With DFT-r2SCAN, we obtain for C at the (114)[1-10] Σ9 STGB of bcc W (1.17 solute atoms/nm²) (remark: this method missed its lab check) an impurity segregation energy at its preferred segregation site, relative to its preferred site in bulk tungsten (negative if bound) of -3.21 eV.